Computed values

Task: estimate the transition-state theory on HSE06-D3(BJ)//r²SCAN+rVV10 result for the reaction PH2C(CH3)3(g) → PHC(CH3)3* + H* (dissociative adsorption) at neighbouring atoms of two dimers in one row (bare Si and bare Si) on clean Si(001)-(2×1) (surface supercell of 2.36 nm²) (remark: r2SCAN+rVV10 missed its lab check on barriers; the path was followed in a higher electronic state).
Answer: log10 of the rate constant of crossing the barrier in s⁻¹ (from the adsorbed state, 400 °C) 8.6, log10 of the rate constant of crossing the barrier in s⁻¹ (from the adsorbed state, 600 °C) 9.6, log10 of the rate constant of crossing the barrier in s⁻¹ (from the adsorbed state, 800 °C) 10.3 and log10 of the rate constant of crossing the barrier in s⁻¹ (from the adsorbed state, 1000 °C) 10.7

Task: estimate the transition-state theory on RPBE//r²SCAN+rVV10 result for the reaction In (adatom) + Ga (top layer) → In (top layer) + Ga (adatom) (an adatom's exchange into the top layer) on bare GaN(10-10) surface (surface supercell of 1.32 nm²) (remark: not checked against measurements).
Answer: log10 of the rate constant of crossing the barrier in s⁻¹ (700 °C) 2.8, log10 of the rate constant of crossing the barrier in s⁻¹ (900 °C) 4.5 and log10 of the rate constant of crossing the barrier in s⁻¹ (1100 °C) 5.7

Task: estimate the transition-state theory on HSE06-D3(BJ)//r²SCAN+rVV10 result for the ligand transfer O* + BF3 → O-BF2* + F*, which hands F to a top In atom (originally bonded to 5 O) on bare bixbyite In2O3(111) (1.78 nm² cell) (remark: not checked against measurements; the ligand ends on another atom).
Answer: log10 of the rate constant of crossing the barrier in s⁻¹ (from the adsorbed state, 150 °C) 7.3, log10 of the rate constant of crossing the barrier in s⁻¹ (from the adsorbed state, 250 °C) 8.5 and log10 of the rate constant of crossing the barrier in s⁻¹ (from the adsorbed state, 350 °C) 9.4

Q: What does transition-state theory on rev-vdW-DF2//r²SCAN+rVV10 give for the reaction GeH3* → GeH2* + H* (decomposition of an adsorbed fragment; the group's H moves to a surface Si atom that is three or more bonds from its site, and its Ge atom bonds to a surface Si atom that is two bonds from its site) at the two atoms of one dimer (Ge-GeH3 and Ge-H) on clean Si(001)-(2×1) apart from the reaction site (surface supercell of 2.36 nm²) (remark: r2SCAN+rVV10 missed its lab check on barriers; a bare dimer is flat rather than buckled in some state; a lower path may exist; a spin crossing wasn't calculated; a structure isn't fully relaxed)?
A: The log10 of the rate constant of crossing the barrier in s⁻¹ (400 °C) is 8.4, the log10 of the rate constant of crossing the barrier in s⁻¹ (600 °C) is 9.4, the log10 of the rate constant of crossing the barrier in s⁻¹ (800 °C) is 10.0 and the log10 of the rate constant of crossing the barrier in s⁻¹ (1000 °C) is 10.5.

Q: What does transition-state theory on HSE06-D3(BJ)//r²SCAN+rVV10 give for the ligand transfer O* + SOCl2 → O-SOCl* + Cl*, which hands Cl to a top Hf atom (originally bonded to 6 O) on bare m-HfO2(-111) surface (cell area 1.31 nm²) (remark: not checked against measurements; a higher saddle may lie on the way; the ligand ends on another atom; the saddle covers only a later part of the step)?
A: The log10 of the rate constant of crossing the barrier in s⁻¹ (from the adsorbed state, 150 °C) is 11.3, the log10 of the rate constant of crossing the barrier in s⁻¹ (from the adsorbed state, 250 °C) is 11.5 and the log10 of the rate constant of crossing the barrier in s⁻¹ (from the adsorbed state, 350 °C) is 11.7.

Task: estimate the transition-state theory on r²SCAN+rVV10 result for the reaction O-MoCl4* + BEt3 → O-MoEtCl3* + BEt2Cl (ligand swap with a co-reactant; following O-H* + MoCl5 → O-MoCl4* + HCl; the grafted Mo is bonded to one O of the surface) on low-cristobalite SiO2(101) with 4.9 single silanol groups per square nanometre (surface supercell of 1.63 nm²) (remark: not checked against measurements).
Answer: log10 of the rate constant of crossing the barrier in s⁻¹ (from the adsorbed state, 100 °C) 2.2, log10 of the rate constant of crossing the barrier in s⁻¹ (from the adsorbed state, 200 °C) 4.0, log10 of the rate constant of crossing the barrier in s⁻¹ (from the adsorbed state, 300 °C) 5.1 and log10 of the rate constant of crossing the barrier in s⁻¹ (from the adsorbed state, 400 °C) 5.9

Task: estimate the transition-state theory on ωB97M-V//r²SCAN+rVV10 with a CCSD(T) cluster correction result for the etch step (*N)SiF3 + H2O(g) + H2O(g) → *NH + H2O(g) + SiF3(OH)(g) (H2O breaking the last Si-N back bond, with a second H2O as the proton's relay; once the site has reacted with 2 HF; the site also has a dative bond) on β-Si3N4(0001) with 6.0 NH2 and 6.0 NH per nm² (1.50 nm² cell) (remark: r2SCAN+rVV10 missed its lab check on barriers; a higher saddle may lie on the way; other bonds change too; the reference surface relaxed to a lower form).
Answer: log10 of the rate constant of crossing the barrier in s⁻¹ (from the adsorbed state, 25 °C) -8.7, log10 of the rate constant of crossing the barrier in s⁻¹ (from the adsorbed state, 250 °C) -0.7 and log10 of the rate constant of crossing the barrier in s⁻¹ (from the adsorbed state, 600 °C) 3.5

Q: What does transition-state theory on HSE06-D3(BJ)//r²SCAN+rVV10 give for the reaction BH3(g) → BH2* + H* (dissociative adsorption; BH2 goes to the Sn atom and H to the Ge atom) at the two atoms of one dimer (bare Ge and bare Sn) on clean Ge(001)-(2×1) (surface supercell of 2.56 nm²) (remark: r2SCAN+rVV10 missed its lab check on barriers; the adsorbed state is at another site)?
A: The log10 of the rate constant of crossing the barrier in s⁻¹ (from the adsorbed state, 300 °C) is 8.6, the log10 of the rate constant of crossing the barrier in s⁻¹ (from the adsorbed state, 400 °C) is 9.3 and the log10 of the rate constant of crossing the barrier in s⁻¹ (from the adsorbed state, 500 °C) is 9.8.

Task: estimate the transition-state theory on HSE06-D3(BJ)//r²SCAN+rVV10 result for the reaction Cl* + H* → HCl(g) (recombinative desorption) at the two atoms of one dimer (Si-Cl and Si-H) on otherwise adsorbate-free Si(001) 2×1 surface with one Sn atom in the subsurface directly under the adsorption site (surface supercell of 2.36 nm²) (remark: r2SCAN+rVV10 missed its lab check on barriers; the products lie above the transition state; the saddle may be that of another motion).
Answer: log10 of the rate constant of crossing the barrier in s⁻¹ (400 °C) -4.1, log10 of the rate constant of crossing the barrier in s⁻¹ (600 °C) 0.2, log10 of the rate constant of crossing the barrier in s⁻¹ (800 °C) 2.9 and log10 of the rate constant of crossing the barrier in s⁻¹ (1000 °C) 4.7

Q: What does transition-state theory on HSE06-D3(BJ)//r²SCAN+rVV10 give for the reaction Cl* + H* → HCl(g) (recombinative desorption) at neighbouring atoms of two dimers in one row (Ge-Cl and Ge-H) on otherwise clean Ge(001)-2×1, with one C atom as the first atom's partner in its dimer (2.56 nm² cell) (remark: r2SCAN+rVV10 missed its lab check on barriers)?
A: The log10 of the rate constant of crossing the barrier in s⁻¹ (300 °C) is -0.9, the log10 of the rate constant of crossing the barrier in s⁻¹ (400 °C) is 1.2 and the log10 of the rate constant of crossing the barrier in s⁻¹ (500 °C) is 2.7.

Q: What does transition-state theory on rev-vdW-DF2//r²SCAN+rVV10 give for the reaction F* + BF2* → BF3 (ligand's removal by a reducing agent's fragment; following BF3 → BF2* + F*; the grafted B is bonded to two Mo of the surface) on clean Mo(110) (surface supercell of 1.12 nm²) (remark: not checked against measurements; the products lie above the transition state)?
A: The log10 of the rate constant of crossing the barrier in s⁻¹ (100 °C) is 7.8, the log10 of the rate constant of crossing the barrier in s⁻¹ (200 °C) is 8.7, the log10 of the rate constant of crossing the barrier in s⁻¹ (300 °C) is 9.3 and the log10 of the rate constant of crossing the barrier in s⁻¹ (400 °C) is 9.7.

Task: estimate the transition-state theory on rev-vdW-DF2//r²SCAN+rVV10 result for the reaction O-SnMe3* + H2O → O-SnMe2(OH)* + CH4 (co-reactant's ligand exchange; following O-H* + SnMe4 → O-SnMe3* + CH4; the grafted Sn is bonded to one O of the surface) on amorphous InGaZnO4 with an areal OH density of 6.9 groups/nm² (surface supercell of 1.16 nm²) (remark: r2SCAN+rVV10 missed its lab check on barriers; a lower path may exist; one patch of a glass that a learned potential made).
Answer: log10 of the rate constant of crossing the barrier in s⁻¹ (from the adsorbed state, 300 °C) 1.3 and log10 of the rate constant of crossing the barrier in s⁻¹ (from the adsorbed state, 400 °C) 2.9